C on B's site next to C on B's site in BN [F-43m] (charge -1, spin 1/2, about C1 symmetry, nucleus: B with 4 N at 1.49 to 1.59 Å, 2.81 Å from the atom with the most spin) was studied in r2SCAN on HSE06 geometries (remark: this charge is never the stable one), where its boron-11 quadrupole coupling constant (QCC) equals -0.86 MHz and its site spin magnetisation (Voronoi-cell integration) equals 0.004 electrons.